CuAu (P4/mmm, #123), (1 1 0) surface plane, L10 ordered phase, 17.1-Å-thick slab, 1×1 in-plane cell, relaxed, cleavage between layers 1.42 Å apart, Au termination (other face Cu), first-layer Au atom by r2SCAN meta-GGA -> vertical shift from the bulk lattice site (positive towards the vacuum) 0.04 Å, in-plane displacement from the bulk position 0.00 Å, Bader charge -0.24 e, minimum Au-Cu distance 2.668 Å
iridium (Ir) (Fm-3m, #225), A-step kink (close-packed edge, square microfacet) on (111) terraces, non-reconstructed (659) vicinal slab, 9.5 Å kink separation, 8.9 Å terrace width, mean for 10-coordinate iridium atoms counting bonds up to 3.25 Å by DFT (PBEsol) -> displacement u⊥ from the bulk lattice site (normal to the vicinal plane, positive outwards) 0.05 Å, mean bond-length relaxation (d − d_bulk)/d_bulk 0.1 %, centroid of the occupied d-projected DOS with respect to EF -3.27 eV
platinum silicide (PtSi) (Pnma, #62), (1 0 1) surface plane, MnP-type lattice, b < a < c, 16.3 Å slab in a relaxed 1×1 cell, cleavage between atomic planes with 0.78 Å separation, both surfaces ending in Si, the outermost Si by r2SCAN meta-GGA (remark: in r2SCAN the structure is unstable, or nearly so, even before it's strained) -> vertical shift from the bulk lattice site (positive towards the vacuum) -0.29 Å, in-plane displacement from the bulk position 1.88 Å, Bader charge 0.72 e, minimum Si-Pt distance 2.484 Å
aluminum oxide (Al2O3) (R-3c, #167), (10-14) surface plane, corundum-type structure, 17.8 Å slab, relaxed in the 1×1 cell, a cut that shares one atomic plane's atoms between the two sides, with O outermost on both sides, for the Al atom 0.94 Å below the outermost atom by r2SCAN meta-GGA -> vertical shift from the bulk lattice site (positive towards the vacuum) 0.10 Å, in-plane displacement from the bulk position 0.12 Å, Bader charge 2.50 e, minimum Al-O distance 1.726 Å
gallium(III) oxide (Ga2O3) (C2/m, #12), (0 1 0) surface plane, β-gallia-type structure, axes b < c < a, β = 104°, 13.7 Å slab, relaxed in the 1×1 cell, a cut that shares one atomic plane's atoms between the two sides, with Ga and O outermost on both sides, for the O atom 0.21 Å below the outermost atom by r2SCAN meta-GGA (remark: a lower structure may be missing; may depend on the slab's thickness; the clean faces are a reconstruction, which may need heat to form) -> vertical shift from the bulk lattice site (positive towards the vacuum) -0.06 Å, in-plane displacement from the bulk position 2.14 Å, Bader charge -1.21 e, minimum O-Ga distance 1.785 Å
quicklime (CaO) (Fm-3m, #225), (2 1 1) surface plane, slab thickness 15.6 Å, 1×1 surface unit cell, geometry optimized, interplanar distance at the cut 0.98 Å, mixed Ca/O termination on both faces, O at depth 0.57 Å from the uppermost atom by r2SCAN meta-GGA -> vertical shift from the bulk lattice site (positive towards the vacuum) -0.15 Å, in-plane displacement from the bulk position 0.01 Å, Bader charge -1.49 e, minimum O-Ca distance 2.1 Å
W (Im-3m), kink in the step along [1-11] on the (110) surface, unreconstructed, from the vicinal (15 10 -3) surface with kinks 10.0 Å apart and terraces 8.8 Å wide, for the W atom with 7 neighbours within 3.28 Å by DFT (PBEsol) -> displacement u⊥ from the bulk lattice site (normal to the vicinal plane, positive outwards) -0.22 Å, mean bond-length relaxation (d − d_bulk)/d_bulk -3.7 %, centroid of the occupied d-projected DOS with respect to EF -2.19 eV
Cu3Pd (Pm-3m), (111) surface, L12 structure, 17.0 Å slab, relaxed in the 1×1 cell, cut between atomic planes 2.12 Å apart, with Cu and Pd outermost on both sides, for the Cu atom 2.13 Å below the outermost atom by r2SCAN meta-GGA -> vertical shift from the bulk lattice site (positive towards the vacuum) 0.01 Å, in-plane displacement from the bulk position 0.01 Å, Bader charge 0.15 e, d_min(Cu-Cu) 2.55 Å
Pd2Al3 (P-3m1, #164), (10-10) surface plane, D513, slab thickness 18.2 Å, 1×1 in-plane cell relaxed, cleaved between layers 1.22 Å apart with Al outermost on one side and Pd and Al on the other, for the Al atom 0.98 Å below the outermost atom on the Pd-Al side by r2SCAN meta-GGA -> vertical shift from the bulk lattice site (positive towards the vacuum) 0.07 Å, in-plane displacement from the bulk position 0.06 Å, Bader charge 1.76 e, minimum Al-Pd distance 2.512 Å
Al (Fm-3m), kink in the step along [011] on the (100) surface, unreconstructed, from the vicinal (29 -5 3) surface with kinks 11.4 Å apart and terraces 10.3 Å wide, mean over the Al atoms with 8 neighbours within 3.41 Å by DFT (PBEsol) -> displacement u⊥ from the bulk lattice site (normal to the vicinal plane, positive outwards) -0.01 Å, mean bond-length relaxation (d − d_bulk)/d_bulk 0.0 %
Cu3Au (Pm-3m, #221), (1 0 0) surface plane, L12 structure, 18.7 Å slab, relaxed in the 1×1 cell, cut between atomic planes 1.87 Å apart, with Cu outermost on one side and Cu and Au on the other, on the side cut with Cu and Au outermost, for the Cu atom 0.11 Å below the outermost atom by r2SCAN meta-GGA -> vertical shift from the bulk lattice site (positive towards the vacuum) -0.11 Å, in-plane displacement from the bulk position 0.00 Å, Bader charge 0.21 e, d_min(Cu-Cu) 2.553 Å
cobalt (Co) (P6_3/mmc, #194), [0001] step on the (10-10) surface, average over 11-fold coordinated Co atoms (cutoff 2.92 Å) on the unreconstructed (4-1-30) vicinal surface, monolayer-high steps, 8.6 Å wide terraces with closely spaced top two planes, PBEsol minimum-energy edge termination with 7-fold coordinated Co as its least coordinated atom by DFT (PBEsol) -> displacement u⊥ from the bulk lattice site (normal to the vicinal plane, positive outwards) 0.04 Å, mean bond-length relaxation (d − d_bulk)/d_bulk -0.3 %, centroid of the occupied d-projected DOS with respect to EF -2.20 eV, magnetic moment on the atom 1.59 Bohr magnetons
nickel trialuminide (NiAl3) (Pnma, #62), (0 0 1) surface plane, cementite-type structure, axes c < a < b, 19.0 Å slab, relaxed in the 1×1 cell, cut between atomic planes 1.10 Å apart, with Al outermost on both sides, for the outermost Al atom by r2SCAN meta-GGA -> vertical shift from the bulk lattice site (positive towards the vacuum) -0.25 Å, in-plane displacement from the bulk position 0.07 Å, Bader charge 0.96 e, minimum Al-Ni distance 2.385 Å
calcium fluoride (CaF2) (Fm-3m, #225), (1 0 0) surface plane, fluorite-type structure, 16.3 Å slab, relaxed in the 1×1 cell, a cut that shares one atomic plane's atoms between the two sides, with F outermost on both sides, for the outermost F atom by r2SCAN meta-GGA (remark: may depend on the slab's thickness) -> vertical shift from the bulk lattice site (positive towards the vacuum) -0.25 Å, in-plane displacement from the bulk position 0.00 Å, Bader charge -0.84 e, minimum F-Ca distance 2.2 Å
vanadium trialuminide (VAl3) (I4/mmm, #139), (1 1 0) surface plane, D022 slab, 15.9 Å, relaxed 1×1 in-plane cell, cleavage plane between layers 1.32 Å apart, one Al-only face and one V/Al face, V at depth 1.26 Å below the outermost atom of the Al-only face by r2SCAN meta-GGA (remark: r2SCAN probably overstates the clean faces' magnetism) -> vertical shift from the bulk lattice site (positive towards the vacuum) 0.01 Å, in-plane displacement from the bulk position 0.00 Å, Bader charge 0.17 e, minimum V-Al distance 2.65 Å, magnetic moment on the atom 0.02 Bohr magnetons
strontium oxide (SrO) (Fm-3m, #225), (2 1 0) surface plane, Sr atom 2.11 Å beneath the outermost atom of a relaxed 1×1 slab, Sr–O-terminated on both sides, thickness 16.2 Å, interlayer spacing 1.15 Å at the cleavage plane by r2SCAN meta-GGA (remark: may depend on the slab's thickness) -> vertical shift from the bulk lattice site (positive towards the vacuum) 0.13 Å, in-plane displacement from the bulk position 0.03 Å, Bader charge 1.53 e, minimum Sr-O distance 2.435 Å
disilicon dinitride oxide (Si2N2O) (Cmc2_1, #36), (1 0 0) surface plane, sinoite structure, axes c < b < a, 17.8 Å slab, relaxed in the 1×1 cell, a cut that shares one atomic plane's atoms between the two sides, with O outermost on both sides, for the Si atom 1.21 Å below the outermost atom by r2SCAN meta-GGA (remark: may depend on the slab's thickness; the clean faces are a reconstruction, which may need heat to form; the slab may have begun to change phase, so it may depend on the thickness) -> vertical shift from the bulk lattice site (positive towards the vacuum) -0.22 Å, in-plane displacement from the bulk position 0.47 Å, Bader charge 3.11 e, minimum Si-O distance 1.706 Å
RuTi (Pm-3m, #221), (1 1 1) surface plane, Ti termination, Ti site 1.56 Å deeper than the outermost atom, 15.9 Å slab with Ru-terminated back face, cleaved at a 0.89 Å interplanar gap, geometry optimized with 1×1 periodicity by r2SCAN meta-GGA (remark: r2SCAN probably overstates the clean faces' magnetism) -> vertical shift from the bulk lattice site (positive towards the vacuum) 0.07 Å, in-plane displacement from the bulk position 0.00 Å, Bader charge 1.31 e, minimum Ti-Ru distance 2.605 Å, magnetic moment on the atom 0.00 Bohr magnetons
iridium oxide (IrO2) (P4_2/mnm, #136), (1 1 0) surface plane, rutile-type, O atom 1.15 Å beneath the top atom of a 15.9 Å slab with two oxygen-terminated surfaces, cut across a 0.74 Å interlayer gap, geometry optimized in the 1×1 cell by r2SCAN meta-GGA (remark: may be of another magnetic state) -> vertical shift from the bulk lattice site (positive towards the vacuum) 0.04 Å, in-plane displacement from the bulk position 0.00 Å, Bader charge -0.92 e, minimum O-Ir distance 1.959 Å
molybdenum phosphide (MoP) (P-6m2, #187), (10-11) surface plane, WC-type structure, 16.8 Å slab relaxed in a 1×1 surface cell, cleaved between planes 1.75 Å apart, Mo-terminated on one side and P-terminated on the other, on the Mo-terminated face, for the Mo atom 0.65 Å below the topmost atom by r2SCAN meta-GGA (remark: r2SCAN probably overstates the clean faces' magnetism) -> vertical shift from the bulk lattice site (positive towards the vacuum) -0.40 Å, in-plane displacement from the bulk position 1.74 Å, Bader charge 0.82 e, minimum Mo-P distance 2.457 Å, magnetic moment on the atom 0.73 Bohr magnetons
hafnium diboride (HfB2) (P6/mmm, #191), (0001) surface plane, AlB2-type, 17.4 Å thick, relaxed p(1×1) cell, d(cut) = 1.74 Å, B termination opposite Hf termination, Hf side, outermost Hf by r2SCAN meta-GGA (remark: r2SCAN probably overstates the clean faces' magnetism) -> vertical shift from the bulk lattice site (positive towards the vacuum) -0.04 Å, in-plane displacement from the bulk position 0.00 Å, Bader charge 0.94 e, minimum Hf-B distance 2.469 Å, magnetic moment on the atom 0.52 Bohr magnetons
titanium (Ti) (P6_3/mmc, #194), (10-11) surface plane, 15.6 Å thick slab, relaxed (1×1) surface, cleaved between atomic layers 1.86 Å apart, Ti atom 2.12 Å below the topmost atom by r2SCAN meta-GGA (remark: in r2SCAN the structure is unstable, or nearly so, even before it's strained; r2SCAN probably overstates the clean faces' magnetism) -> vertical shift from the bulk lattice site (positive towards the vacuum) 0.01 Å, in-plane displacement from the bulk position 0.02 Å, d_min(Ti-Ti) 2.799 Å, magnetic moment on the atom 0.12 Bohr magnetons
Ir3Ta (Pm-3m), (100) surface, L12 structure, 15.6 Å slab, relaxed in the 1×1 cell, cut between atomic planes 1.95 Å apart, with Ir and Ta outermost on one side and Ir on the other, on the side cut with Ir outermost, for the Ta atom 1.76 Å below the outermost atom by r2SCAN meta-GGA -> vertical shift from the bulk lattice site (positive towards the vacuum) 0.07 Å, in-plane displacement from the bulk position 0.00 Å, Bader charge 1.79 e, minimum Ta-Ir distance 2.625 Å
rhodium metal (Rh) (Fm-3m, #225), step-edge kink (close-packed B step with triangular microfacets) on the (111) facet, Rh atom with coordination number 8 (cutoff 3.20 Å) on the unreconstructed (17 19 9) vicinal surface, kink spacing 12.0 Å, terrace width 7.7 Å by DFT (PBEsol) -> displacement u⊥ from the bulk lattice site (normal to the vicinal plane, positive outwards) -0.09 Å, mean bond-length relaxation (d − d_bulk)/d_bulk -1.3 %, centroid of the occupied d-projected DOS with respect to EF -2.48 eV